Q: What does MACE-MPA-0 (machine-learned potential) give for TiNi4 (I4/m)?
A: The elastic constant C44 is 103.7 GPa, the Hill-averaged Poisson ratio is 0.320, the longitudinal wave speed cL in a polycrystal is 5.718 km/s, the transverse wave speed cT in a polycrystalline solid is 2.941 km/s and the Debye characteristic temperature from elastic data is 432.2 K.

Task: estimate the MACE-MPA-0+D3(BJ) (machine-learned potential) result for a neutral Sb antisite on the Te site (site 5 of 5) in Bi2Sb2STe5 (Cm) (relative to the pure elements, supercell of 30 atoms).
Answer: defect formation energy 0.36 eV